Simulation summary

r2SCAN on r2SCAN+rVV10 geometries run on silanol-terminated SiO2 (α-cristobalite, (101) face) with 4.9 single ≡Si–OH sites per nm², C atom (in a molecule with no bond to the surface; bonded to 2 H, N and C) of intact adsorbed BuNH2, coverage 0.61 per nm² finished: Bader charge of C (ground state) = 0.34 e, Bader charge of C (with the core hole, counting its charge) = -0.75 e, adsorbate's gain of Bader electrons with the core hole (which overstates the charge transfer) = 0.08
r2SCAN on r2SCAN+rVV10 geometries run on adsorbate-free Mo (110) facet, C atom (in C5H15N2Si; bonded to 3 H and N; C-N 1.47 Å; one of 2 alike) of reacted SiMe2(NMe2)2 (split into C5H15N2Si (on Mo) and CH3 (on Mo)), coverage 0.89 per nm² (remark: other products may be lower) finished: Bader charge of C (ground state) = 0.32 e, Bader charge of C (with the core hole, counting its charge) = -0.80 e, adsorbate's gain of Bader electrons with the core hole (which overstates the charge transfer) = 0.54, range of the initial-state C 1s shifts over the like atoms (highest less lowest) = 0.08 eV
r2SCAN on r2SCAN+rVV10 geometries run on adsorbate-free Ru (0001) facet, C atom (bonded to 2 O and C, and to Ru of the surface) of intact adsorbed CF3COOH, coverage 0.99 per nm² finished: Bader charge of C (ground state) = 0.94 e, Bader charge of C (with the core hole, counting its charge) = 0.04 e, adsorbate's gain of Bader electrons with the core hole (which overstates the charge transfer) = 0.76
r2SCAN on r2SCAN+rVV10 geometries run on clean amorphous InGaZnO4, C atom (in C2H5S; bonded to 3 H and C) of reacted EtSH (split into C2H5S (on Zn) and H (on O)), coverage 0.86 per nm² (remark: one small patch, and a learned potential made the glass; other products may be lower) finished: Bader charge of C (ground state) = 0.03 e, Bader charge of C (with the core hole, counting its charge) = -1.10 e, adsorbate's gain of Bader electrons with the core hole (which overstates the charge transfer) = 0.16
r2SCAN on r2SCAN+rVV10 geometries run on clean monoclinic HfO2(-111) surface, C atom (in C2H5S; bonded to 3 H and C) of reacted EtSH (split into C2H5S (on Hf) and H (on O)), coverage 0.76 per nm² (remark: other products may be lower) finished: Bader charge of C (ground state) = 0.06 e, Bader charge of C (with the core hole, counting its charge) = -1.09 e, adsorbate's gain of Bader electrons with the core hole (which overstates the charge transfer) = 0.16
r2SCAN on r2SCAN+rVV10 geometries run on clean (0001) surface of β-Si3N4, C atom (in C9H24HfN3; bonded to 3 H, N and Hf) of the adsorbed product of the step Hf(NEtMe)4 → Hf(NEtMe)3* + NEtMe*, coverage 0.67 per nm² (remark: the surface is metastable, as it has a lower form; the product may have lower forms) finished: Bader charge of C (ground state) = 0.17 e, Bader charge of C (with the core hole, counting its charge) = -0.84 e, adsorbate's gain of Bader electrons with the core hole (which overstates the charge transfer) = 0.21
r2SCAN on r2SCAN+rVV10 geometries run on adsorbate-free Co (0001) facet, C atom (in C8H10O2Ru; bonded to 3 H and C; one of 2 alike) of the adsorbed product of the step Ru(dmbd)(CO)3 → Ru(dmbd)(CO)2* + CO* (dmbd = 2,3-dimethylbutadiene), coverage 1.19 per nm² (remark: the product may have lower forms) finished: Bader charge of C (ground state) = -0.01 e, Bader charge of C (with the core hole, counting its charge) = -1.13 e, adsorbate's gain of Bader electrons with the core hole (which overstates the charge transfer) = 0.70
r2SCAN on r2SCAN+rVV10 geometries run on hydroxylated α-Al2O3(0001), with 15.3 bridging OH per nm², C atom (bonded to 3 H and Ga) of intact adsorbed GaMe, coverage 0.73 per nm² finished: Bader charge of C (ground state) = -0.45 e, Bader charge of C (with the core hole, counting its charge) = -1.21 e, adsorbate's gain of Bader electrons with the core hole (which overstates the charge transfer) = 0.15
r²SCAN run on 4H-carborundum, As_Si-C_i complex, 4H polytype, charge -1, on the Si site with 4 C at 1.89 to 1.90 Å finished: Bader charge of C (one atom 0.9 Å from the defect's centre) = -1.46 e, Bader charge of C (one atom 2.0 Å from the defect's centre) = -2.23 e, Bader charge of C (one atom 2.1 Å from the defect's centre) = -2.04 e, Bader charge of Si (one atom 2.3 Å from the defect's centre) = 2.71 e, Bader charge of C (one atom 2.3 Å from the defect's centre) = -2.29 e, Bader charge of C (one atom 2.4 Å from the defect's centre) = -2.28 e
r2SCAN on r2SCAN+rVV10 geometries run on bare TiN(100), C atom (bonded to 3 H and Ga; one of 2 alike) of intact adsorbed GaMe3, coverage 0.86 per nm² (remark: the hole is probably overscreened in this small cell) finished: Bader charge of C (with the core hole, counting its charge) = -1.26 e, adsorbate's gain of Bader electrons with the core hole (which overstates the charge transfer) = 0.44
r2SCAN on r2SCAN+rVV10 geometries run on clean (001)-oriented C54 TiSi2 surface, C atom (bonded to 3 H and Al, and to Ti of the surface) of intact adsorbed AlMe2Cl, coverage 0.64 per nm² (remark: the thin slab distorts; the surface is metastable, as it has a lower form; at best metastable, as a reacted form is lower) finished: Bader charge of C (ground state) = -0.76 e, Bader charge of C (with the core hole, counting its charge) = -1.41 e, adsorbate's gain of Bader electrons with the core hole (which overstates the charge transfer) = 0.43
r2SCAN on r2SCAN+rVV10 geometries run on CH3–Si(111) with 100% coverage of the atop sites, surface C atom (bonded to 3 H and Si; level with the surface's top heavy atom; one of 9 alike) finished: Bader charge of C (ground state) = -0.75 e, Bader charge of C (with the core hole, counting its charge) = -1.38 e